Computed values

Compound & Space group & Method & Result \\
\hline
FeIrSb6 & C2/m & r²SCAN+rVV10 & partial DOS of Fe 3d states at EF per eV and Fe atom 0.088; partial DOS of Ir 5d states at EF per eV and Ir atom 0.012; partial DOS of Sb 5s states at EF per eV and Sb atom 0.002; partial DOS of Sb 5p states at EF per eV and Sb atom 0.017 \\
GaZn4Ag & No. 216 & r²SCAN & partial DOS of Ag 4d states at EF per eV and Ag atom 0.049; partial DOS of Zn 3d states at EF per eV and Zn atom 0.007; partial DOS of Ga 4s states at EF per eV and Ga atom 0.11; partial DOS of Ga 4p states at EF per eV and Ga atom 0.29 \\
MnVAs2 & No. 58 & r²SCAN & partial DOS of V 3d states at EF per eV and V atom 0.77; partial DOS of Mn 3d states at EF per eV and Mn atom 0.41; partial DOS of As 4s states at EF per eV and As atom 0.021; partial DOS of As 4p states at EF per eV and As atom 0.22 \\
Mg2PtAg & P4/mmm & r²SCAN & partial DOS of Pt 5d states at EF per eV and Pt atom 0.36; partial DOS of Ag 4d states at EF per eV and Ag atom 0.031 \\
CuTiMg14 & No. 38 & r²SCAN & partial DOS of Ti 3d states at EF per eV and Ti atom 1.94; partial DOS of Cu 3d states at EF per eV and Cu atom 0.077 \\
CoFe4 & No. 139 & r²SCAN & partial DOS of Fe 3d states at EF per eV and Fe atom 0.39; partial DOS of Co 3d states at EF per eV and Co atom 0.14 \\
SnNbFe2 & No. 225 & r²SCAN & partial DOS of Fe 3d states at EF per eV and Fe atom 0.54; partial DOS of Nb 4d states at EF per eV and Nb atom 0.27; partial DOS of Sn 5s states at EF per eV and Sn atom 0.010; partial DOS of Sn 5p states at EF per eV and Sn atom 0.12 \\
Sn4AlAu3Sr2 & No. 115 & r²SCAN & partial DOS of Sr 4d states at EF per eV and Sr atom 0.19; partial DOS of Au 5d states at EF per eV and Au atom 0.080; partial DOS of Al 3p states at EF per eV and Al atom 0.087; partial DOS of Sn 5s states at EF per eV and Sn atom 0.048; partial DOS of Sn 5p states at EF per eV and Sn atom 0.31 \\